Simulation summary

| Crystal | Symmetry | Method | Remark | Top optical phonon [cm⁻¹] |
|---|---|---|---|---|
| RhIrZrMg | F-43m | r²SCAN | without LO-TO splitting | 301 |
| Al<sub>3</sub>Ni<sub>8</sub>B | P422 | GGA-PBEsol | without LO-TO splitting | 583 |
| Hg<sub>3</sub>CdSe<sub>2</sub>Te<sub>2</sub> | Cmm2 | r²SCAN | without LO-TO splitting | 169 |
| CdHg3Zn4Se8 | P3m1 | PET-OMat-S+D3(BJ) (machine-learned potential) | without LO-TO splitting | 226 |